DFT results

Within r2SCAN, CrCoP₂ (space group Pmn2₁, No. 31) is found to have an elastic constant (C44) of 128 GPa, an elastic constant (C55) of 95.0 GPa and an elastic constant (C66) of 118 GPa.
Zr3NiO (space group Cmcm) was studied in r2SCAN, where its elastic constant (C11) equals 287 GPa, its elastic constant (C12) equals 114 GPa, its elastic constant (C13) equals 102 GPa, its elastic constant (C22) equals 260 GPa, its elastic constant (C23) equals 99.7 GPa and its elastic constant (C33) equals 281 GPa.
Within r2SCAN, TlVO2(SO4)·3H2O (space group P21) is found to have an elastic constant (C46) of -1.8 GPa.
C7H9NO2 (space group P-1) was studied in r²SCAN+rVV10, where its elastic constant (C11) equals 38.8 GPa, its elastic constant (C12) equals 13.7 GPa, its elastic constant (C13) equals 9.2 GPa, its elastic constant (C22) equals 20.6 GPa, its elastic constant (C23) equals 6.8 GPa and its elastic constant (C33) equals 38.0 GPa.